r2SCAN+rVV10 run on low-density a-SiO2, reaction Si-O + HCl → Si-Cl + H-O of one molecule with one Si-O bond, single typical site: bond length 1.62 Å, Si under attack with 4 O neighbors, departing O with 2 Si neighbors and a bond angle of 123° (remark: this method missed its lab check on reaction energies; the glass is a bond-switching model) finished: free energy of reaction (each gas at 1 bar, 25 °C) = 1.33 eV, free energy of reaction (each gas at 1 bar, 400 °C) = 1.90 eV, free energy of reaction (each gas at 1 bar, 900 °C) = 2.63 eV
r2SCAN+rVV10 run on amorphous organosilicate dielectric (SiCOH) with a CH2 bridge fraction of 0.25 (model composition Si32C16O48H32), reaction Si-O + H2S → Si-SH + H-O of one molecule with one Si-O bond, site selected as typical, Si–O distance 1.62 Å, first shell of 3 O and 1 C for the attacked Si and 2 Si for the leaving O, Si–O–Si = 133° (remark: this method missed its lab check on reaction energies; the glass is a bond-switching model; the attacked bond doesn't fully break) finished: free energy of reaction (each gas at 1 bar, 25 °C) = 2.39 eV, free energy of reaction (each gas at 1 bar, 400 °C) = 3.03 eV, free energy of reaction (each gas at 1 bar, 900 °C) = 3.84 eV
r2SCAN+rVV10 run on glassy As2Se3, reaction Se-Se + H2 → Se-H + H-Se of one molecule with one Se-Se bond, one bond chosen as typical (2.37 Å), attacked Se coordinated by 1 Se and 1 As, leaving Se by 1 Se and 1 As, angle to the bond 101° (remark: this method missed its lab check on reaction energies; a learned potential made the glass) finished: free energy of reaction (each gas at 1 bar, 25 °C) = 0.49 eV, free energy of reaction (each gas at 1 bar, 400 °C) = 0.91 eV, free energy of reaction (each gas at 1 bar, 900 °C) = 1.45 eV
r2SCAN+rVV10 run on glassy Ta2O5, reaction Ta-O + HCl → Ta-Cl + H-O of one molecule with one Ta-O bond, for one 1.92 Å Ta–O bond selected for low product energy, attacked Ta coordinated by 5 O, leaving O by 2 Ta, Ta–O–Ta angle 132° (remark: this method missed its lab check on reaction energies; a learned potential made the glass; other bonds change too; the search is unsure in glasses with a metal; the molecule splits at another bond first; the attacked bond doesn't fully break) finished: free energy of reaction (each gas at 1 bar, 25 °C) = -0.50 eV, free energy of reaction (each gas at 1 bar, 400 °C) = 0.11 eV, free energy of reaction (each gas at 1 bar, 900 °C) = 0.90 eV
r2SCAN+rVV10 run on amorphous Ga2O3, reaction Ga-O + HCl → Ga-Cl + H-O of one molecule with one Ga-O bond, at one 1.84 Å bond picked as typical, with the attacked Ga bonded to 4 O, and the leaving O to 3 Ga at angles of 114° and 114° to the bond (remark: this method missed its lab check on reaction energies; a learned potential made the glass; other bonds change too; the search is unsure in glasses with a metal; the molecule falls apart with no barrier; the attacked bond doesn't fully break) finished: free energy of reaction (each gas at 1 bar, 25 °C) = 1.38 eV, free energy of reaction (each gas at 1 bar, 400 °C) = 2.00 eV, free energy of reaction (each gas at 1 bar, 900 °C) = 2.81 eV
r2SCAN+rVV10 run on OSG (SiCOH) with one methyl group per three Si atoms (modeled as Si30C10O55H30), reaction Si-CH3 + CH3OH → Si-OCH3 + CH4 of one molecule with one Si-CH3 bond, 1.83 Å bond selected for a low-energy activated complex, first shell of 3 O and 1 C for the attacked Si, 3 H and 1 Si for the leaving C, Si–C–neighbor angles 108°, 112°, 113° (remark: this method missed its lab check on reaction energies; the glass is a bond-switching model) finished: free energy of reaction (each gas at 1 bar, with the by-product removed to the gas, 25 °C) = -1.22 eV, free energy of reaction (each gas at 1 bar, with the by-product removed to the gas, 400 °C) = -1.11 eV, free energy of reaction (each gas at 1 bar, with the by-product removed to the gas, 900 °C) = -0.95 eV
r2SCAN+rVV10 run on amorphous SrTiO3, reaction Sr-O + HCl → Sr-Cl + H-O of one molecule with one Sr-O bond, at one 2.44 Å bond picked for a low product, with the attacked Sr bonded to 7 O, and the leaving O to 1 Ti and 3 Sr at angles of 100°, 105° and 111° to the bond (remark: this method missed its lab check on reaction energies; a learned potential made the glass; other bonds change too; the search is unsure in glasses with a metal; the molecule splits at another bond first; the attacked bond doesn't fully break) finished: free energy of reaction (each gas at 1 bar, 25 °C) = -1.51 eV, free energy of reaction (each gas at 1 bar, 400 °C) = -0.93 eV, free energy of reaction (each gas at 1 bar, 900 °C) = -0.20 eV
r2SCAN+rVV10 run on a-SiOₓ (x = 1.75, Si40O70 model), reaction Si-O + H2 → Si-H + H-O of one molecule with one Si-O bond, for one 1.63 Å Si–O bond selected for low product energy, attacked Si coordinated by 4 O, leaving O by 2 Si, Si–O–Si angle 139° (remark: this method missed its lab check on reaction energies; the glass is a bond-switching model) finished: free energy of reaction (each gas at 1 bar, 25 °C) = 0.93 eV, free energy of reaction (each gas at 1 bar, 400 °C) = 1.39 eV, free energy of reaction (each gas at 1 bar, 900 °C) = 2.01 eV